First-principles data

Crystal, System, Theory, Remark, Stable charge state across the 4H-SiC band gap [e]
"C dangling bond (backed by three C, a C on a Si site of the top layer) with added CH3 near the interface of SiO2 on the polar faces of 4H-SiC (model 4)", "1.1 Å into the 4H-SiC from interface 1, the Si face, (0001), of 4H-SiC against SiO2", HSE06, one site in one model; shallow levels aren't counted; a lower structure may be missing; its depth differs with its charge, 0.00